Simulation summary

formula  system  theory  remark  log10 of the forward reaction rate per site in s⁻¹ at unit coverages and 200 °C  log10 of the forward reaction rate per site in s⁻¹ at unit coverages and 300 °C  log10 of the forward reaction rate per site in s⁻¹ at unit coverages and 400 °C
the reaction Ir(EtCp)(CO)2* + O* → Ir(cyclo[C(CHCH3)CHCHCHCH])(CO)2* + OH* on Ir(111) precovered with 7.4 O per nm²  1.61 nm² cell  harmonic transition-state theory on rev-vdW-DF2  this method missed its lab check on clean surfaces' barriers; may be too fast, as any rise to the separated fragments isn't counted  1.7  3.7  5.0